Simulation summary

We ran rev-vdW-DF2//r2SCAN+rVV10 on the reaction O-H* + HfCp2Me2 → O-Hf(C5H5)Me2* + CpH (HfCp2Me2 = bis(cyclopentadienyl)dimethylhafnium) at a full inhibitor layer of butanethiol (bound by BuSH + OH* → C4H9S* + H2O; 3.3 per nm²) on OH-terminated amorphous HfO2 (6.7 OH nm⁻²) (cell footprint 1.19 nm²) (remark: not checked against measurements; a surface atom is drawn up, over an unknown barrier; one patch of a glass that a learned potential made) and found that its reaction energy with the products still adsorbed, referenced to the separated reactants is 1.22 eV.
When an In atom (bonded to 6 O; 3.59 Å from the defect) at an O vacancy holding one H (charge +1; as H on metal; the missing O was bonded to 1 Ga and 3 Zn; nearest metals Zn at 1.7 Å, Zn at 1.9 Å, Zn at 2.1 Å, Ga at 2.7 Å and In at 3.5 Å) in amorphous In-Ga-Zn-O (In:Ga:Zn = 1:2:1) is calculated with HSE06 on r2SCAN geometries (remark: such values missed their lab check, which had only other elements; a learned potential made the glass), the ¹¹⁵In NMR quadrupolar coupling parameter C_Q is -233 MHz.
When the point defect Cu_{Ti} in anatase TiO2 (charge -2, spin 1/2, about C2v symmetry, nucleus: Cu with 6 O at 1.95 to 2.32 Å, part of the defect and with the most spin) is calculated with DD-PBE0 on HSE06 geometries (remark: transition-metal guests' couplings missed their lab check; much of the isotropic part may be the PAW potential's error; the orbital term is left out, and may be large), the ⁶³Cu isotropic hyperfine constant is -241 MHz.
When Ga/F co-substituted polar orthorhombic Hf0.5Zr0.5O2, Ga at 6.25% of the cation sublattice and F at 3.12% of the anion sublattice (stress-free, single Hf15Zr15Ga2O62F2 special quasirandom structure, collective polarization reversal through the Pbcm intermediate with oxygen crossing the cation planes) is calculated with LDA (remark: the same calculation in r2SCAN+rVV10 missed its lab check; real films switch at far lower fields), the intrinsic coercive field for forward switching, from the steepest slope of the energy path is 14.0 MV/cm and the intrinsic coercive field from max. dE/dP along the path, backward switching is 14.6 MV/cm.
When the etch step (*N)2SiF2 + HF(g) + MeOH(g) → (*N)SiF3 + *NH + CH3OH(g) (HF breaking the Si-N back bond, with MeOH as the proton's relay; once the site has reacted with 1 HF; the site also has a dative bond to *NH2) on NH2/NH-terminated β-Si3N4(0001) (6.0 NH2/nm², 6.0 NH/nm²) (computational cell spanning 1.50 nm² in the surface plane) is calculated with r2SCAN+rVV10 (remark: not checked against measurements; a better way to the gas may need less), the desorption energy E_des of the volatile product is 0.54 eV.
When an isolated pair of neutral Rh and Cd atoms (lowest electronic state found, classical scattering by the repulsive part of the potential, Rh striking Cd at rest, by laboratory energy) is calculated with scalar-relativistic r2SCAN (remark: not checked against measurements), the stopping cross section due to elastic nuclear collisions at 192 eV is 492 eV Å², the stopping cross section due to elastic nuclear collisions at 575 eV is 944 eV Å², the stopping cross section due to elastic nuclear collisions at 1915 eV is 1780 eV Å² and the stopping cross section due to elastic nuclear collisions at 5746 eV is 2950 eV Å².
We ran r2SCAN+rVV10 on the band of the rock of CH3 bonded to N (mixed with the antisymmetric deformation of CH3 bonded to N; the highest in wavenumber of 3 such; 3 modes per cell) at the reacting site after the step O-H* + Hf(NMe2)4 → O-Hf(NMe2)3* + HNMe2 on Ge(100)-(2×1) with 0.5 ML OH and 0.5 ML H (one of each on every dimer, OH all on one side of the row) (cell covering 1.3 square nanometres) (remark: the product may have lower forms) and found that its intensity-weighted mean harmonic frequency is 1276 cm^-1.
We ran rev-vdW-DF2 on the reaction SiF3I* → SiF2I* + F* on Co/Si-terminated CoSi(100) (remark: this method missed its lab check; the path may rise further; only an estimate, as no saddle converged) and found that its activation barrier relative to the adsorbed reactant is 0.71 eV and its transition-state energy relative to the gas-phase reactant is -0.03 eV.
When the gas-phase reaction ZrF4(thf) → ZrF4 + THF (thf: tetrahydrofuran) is calculated with ωB97M-V//PBE0-D3(BJ) (remark: not checked against measurements), the DH_298 (bond dissociation enthalpy) is 94.3 kJ/mol, the ΔG (298 K, 1 bar) is 52 kJ/mol, the ΔG (500 K, 1 bar) is 21 kJ/mol and the ΔG (700 K, 1 bar) is -9 kJ/mol.
When an In atom (bonded to 6 O at 2.06 to 2.38 Å) in amorphous ternary oxide containing indium and zinc in a mole ratio of 1 to 1 (pristine structure from quench run 1) is calculated with LAK on r2SCAN geometries (remark: such values missed their lab check, which had only other elements; a learned potential made the glass; the sign means little, as η is near 1), the ¹¹⁵In NMR quadrupolar coupling parameter C_Q is -68 MHz.
We ran DD-PBE0 on the O2 interstitial in amorphous Ga-Zn oxide with a cation ratio of Ga:Zn = 1:1 (at the edge of a void, where it stays an S = 1 O2 molecule at net charge 0, neither O attached to a metal, electron chemical potential at the CBM, O2 gas reservoir) (remark: a learned potential made the glass; not checked against measurements, and a related check on crystals missed; without dispersion; one site in one model; includes a lasting rearrangement of the glass) and found that its defect formation energy E^f[X^q] for q = -2 is -2.05 eV.
When a Ga atom (bonded to 5 O at 1.90 to 1.99 Å) in amorphous ternary oxide containing indium and gallium in a mole ratio of 1 to 1 (pristine structure from quench run 2) is calculated with r2SCAN (remark: such values missed their lab check; a learned potential made the glass), the C_Q (e²qQ/h) of ⁷¹Ga is 14.0 MHz and the quadrupole asymmetry parameter η is 0.68.
We ran r2SCAN ΔSCF on r2SCAN+rVV10 geometries on a Ga atom (bonded to 3 C, and to O of the surface) of intact adsorbed GaEt3 on (2×2) phase of fcc-site O on Ir(111) at 1/4 ML coverage (at a coverage of 0.98/nm²) (remark: not checked against measurements; at best metastable, as a reacted form is lower) and found that its core-level Ga 2p3/2 binding-energy shift (relative to Ga bonded to 3 C in gaseous GaEt3, after adding the adsorbate-free surface's work function) is -1.52 eV, its initial-state part of the Ga 2p3/2 shift (relative to Ga bonded to 3 C in gaseous GaEt3, after adding the adsorbate-free surface's work function) is 0.43 eV and its final-state (screening) part of the Ga 2p3/2 shift (relative to Ga bonded to 3 C in gaseous GaEt3, after adding the adsorbate-free surface's work function) is -1.95 eV.
We ran PBEsol ΔSCF on r2SCAN+rVV10 geometries on an N atom (in H5NSi3; bonded to 3 Si, and to Co of the surface) of reacted trisilylamine (split into H8NSi3 (on Co) and H (on Co)) on adsorbate-free Co (0001) facet (at a coverage of 1.19/nm²) (remark: not checked against measurements; other products may be lower) and found that its ΔBE(N 1s) vs. N bonded to 3 Si in gas-phase SiH3(NSi2H6), after adding the work function Φ of the adsorbate-free surface is -1.51 eV.
When a free-standing (-111) film of 6 cation layers cut from monoclinic (P21/c) Hf0.5Zr0.5O2 (Hf and Zr in alternate planes, bare, doped with 1 Ti for Hf per 44 Å² cell, dopants in the middle layers) is calculated with r2SCAN+rVV10 (remark: not checked against measurements), the energy of solution of rutile TiO2 with formation of monoclinic HfO2 is 0.341 eV per Ti and the vacuum-level step change abs(ΔE_vac(doped) − ΔE_vac(undoped)) is 0.10 eV.
We ran harmonic free energies on rev-vdW-DF2 on Si-terminated HfSi(210) (lattice parameters b < c < a) covered with atomic hydrogen (1.07 nm² of surface per periodic cell) (remark: not checked against measurements; rough, and ignores reactions) and found that its equilibrium adlayer density at 200 °C in 10 Pa H2 is 0.0 per nm², its equilibrium adlayer density at 300 °C in 10 Pa H2 is 0.0 per nm² and its equilibrium adlayer density at 400 °C in 10 Pa H2 is 0.0 per nm².
When the 10 non-hydroxyl O atoms (those within 4 Å of the defect) at interstitial H (charge +1; as a hydroxyl; nearest metals In at 2.6 Å, In at 2.7 Å, In at 2.7 Å, Zn at 2.9 Å and Ga at 3.0 Å) in amorphous In-Ga-Zn-O (In:Ga:Zn = 3:1:2) is calculated with r2SCAN (remark: not checked against measurements; a learned potential made the glass; the structure isn't a minimum in HSE06; without the cell's charged background, about 0.2 eV higher per unit of positive charge), the average initial-state O 1s core-level binding energy shift relative to the same atoms in the defect-free structure is -0.08 eV.
We ran HSE06 on r2SCAN geometries on a Ga atom (bonded to 5 O; 3.28 Å from the defect) at interstitial H (charge -1; as H on metal; nearest metals In at 1.9 Å, In at 1.9 Å, Zn at 3.0 Å, Ga at 3.3 Å and In at 3.4 Å) in amorphous In-Ga-Zn-O (In:Ga:Zn = 2:2:1) (remark: such values missed their lab check; a learned potential made the glass; usually not the lowest form at this charge; the sign means little, as η is near 1) and found that its C_Q (e²qQ/h) of ⁷¹Ga is -19.0 MHz.
We ran r2SCAN ΔSCF on r2SCAN+rVV10 geometries on an F atom (in C4F4; bonded to C, and to Zr of the surface) of reacted hexafluorobutadiene (split into C4F4 (on O and Zr) and 2 × F (on Zr)) on bare monoclinic ZrO2(-111) (coverage 0.75 per nm²) (remark: not checked against measurements; other products may be lower) and found that its F 1s binding energy shift vs. C-bonded F in gaseous C4F6 (F–C bond length 1.31 Å) is -3.20 eV, its initial-state part of the F 1s shift (relative to F bonded to C in gaseous C4F6, 1.31 Å from its heavy neighbour) is -1.09 eV and its final-state (screening) part of the F 1s shift (relative to F bonded to C in gaseous C4F6, 1.31 Å from its heavy neighbour) is -2.11 eV.
We ran ωB97X-D3(BJ) on gaseous GeCl(OH)3⁺ (doublet, cation of: chlorotrihydroxygermane) and found that its minimum hydroxo ligand spin population (Hirshfeld) is 0.00 and its max. Hirshfeld spin on one OH ligand is 0.50.
When the reaction CH3C(C)CH* → CH2C(C)CH* + H* on N-terminated ε-TaN(10-11) is calculated with optB88-vdW//rev-vdW-DF2 (remark: the same calculation in rev-vdW-DF2 missed its lab check), the activation barrier relative to the adsorbed reactant is 1.28 eV.
When the point defect Ta_{Ni} in NiSi2 (No. 225) is calculated with PBEsol (remark: not checked against measurements), the change in defect formation energy at -1.5% volumetric strain under hydrostatic deformation is 208 meV, the change in defect formation energy at +1.5% volumetric strain under hydrostatic deformation is -200 meV, the change in defect formation energy at -2% biaxial strain in the (001) plane is 222 meV, the change in defect formation energy at +2% biaxial strain in the (001) plane is -105 meV, the formation energy relative to the unstrained crystal at -1% strain under [100] uniaxial stress is 30 meV and the formation energy relative to the unstrained crystal at +1% strain under [100] uniaxial stress is -15 meV.
We ran RPBE//rev-vdW-DF2 on BH2OC(CH3)(CHC(CH3)(O)) on Mo(321) (remark: the same calculation in rev-vdW-DF2 missed its lab check) and found that its adsorption energy ΔE_ads (exothermic negative) is -1.84 eV and its formation energy (gas-phase reference states: BH3, H2O, CH4, H2) is 2.81 eV.
We ran r2SCAN+rVV10 on the band of the Si-H stretch of SiH bonded to three Si (4 modes per cell) at the reacting site before the step Si-H* + MoO2Cl2 → Si-MoO2Cl* + HCl on H–Si(111) (one Si–H bond per surface Si) (cell covering 1.2 square nanometres) and found that its minimum harmonic wavenumber among the band's modes is 2144 cm^-1 and its harmonic frequency ω of the band's highest-frequency mode is 2150 cm^-1.